First-principles data

| Crystal | Space group | System | Theory | Result |
|---|---|---|---|---|
| Ag2AlBSe4 | I-4 | (110) surface, ending in Se over AgB, from the bulk band edges | HSE06 hybrid DFT | ionisation energy 6.13 eV |
| θ-dinickel silicide | P63/mmc | (10-10) facet, NiSi-terminated, with 2 Ni beneath | r2SCAN meta-GGA | scalar surface stress ½ Tr f (positive if tensile) 5.4 N/m |